Computed values

When MnB2 (P6/mmm) is measured, the band gap is 0 eV (a metal, no gap). DFT-r2SCAN gives manganese diboride (R-3m) a calculated band gap of 0.00 eV.

DFT-HSE06 gives AlAsCd2S2 (R3m) a calculated band gap of 2.02 eV.